Simulation summary

1. Fe2(SeO3)3 in P63/m, at 600 K: r2SCAN+U phonon frequency at which cumulative κ_lat reaches 50% of the total 43 1/cm, phonon frequency at which cumulative κ_lat reaches 90% of the total 138 1/cm
2. barium lanthanum copper oxide BaLaCuO4 in I4mm, at T = 300 K: r2SCAN meta-GGA phonon frequency at which cumulative κ_lat reaches 50% of the total 51 1/cm, phonon frequency at which cumulative κ_lat reaches 90% of the total 253 1/cm